First-principles data

Crystal	Case	Method	Remark	Result
unsupported 6-cation-layer HfO₂ (100) slab cleaved from the monoclinic P21/c phase	with 1 × (O replaced by 2 F) on each face per 27 Å² cell	r²SCAN+rVV10	not checked against measurements	cation layer 1–2 spacing change vs. bulk (layer 1 at surface, avg. of both sides) 1.0 %; cation layer 2–3 spacing change vs. bulk (layer 1 at surface, avg. of both sides) 0.1 %; cation layer 3–4 spacing change vs. bulk (layer 1 at surface, avg. of both sides) -0.2 %
free-standing ZrO₂ slab (parent phase: tetragonal P42/nmc, orientation: (112), cation layers: 8)	indexed on a 3.6 × 3.6 × 5.2 Å cell, with 3 × (O added as a peroxide) on each face per 37 Å² cell	r²SCAN+rVV10	not checked against measurements	cation layer 1–2 spacing change vs. bulk (layer 1 at surface, avg. of both sides) -2.9 %; cation layer 2–3 spacing change vs. bulk (layer 1 at surface, avg. of both sides) 0.3 %; cation layer 3–4 spacing change vs. bulk (layer 1 at surface, avg. of both sides) 3.2 %; cation layer 4–5 spacing change vs. bulk (layer 1 at surface, avg. of both sides) -3.5 %